According to r2SCAN+rVV10, tetrakis(dimethylamido)hafnium adsorbed on a full inhibitor layer of aniline (bound by aniline → C6H6N* + ½ H2; 3.3 per nm²), less one molecule per cell, on clean ruthenium (10-10) surface (lateral cell area: 0.92 nm²) (remark: crowded by its periodic images; r2SCAN+rVV10's magnetism here may be an artefact) has a shortest distance from the molecule's N to an inhibitor's H of 2.39 Å, a height of the precursor's Hf above the undisturbed layer's top heavy atom of 3.0 Å and a net Bader charge of the adsorbed molecule of 0.04 e.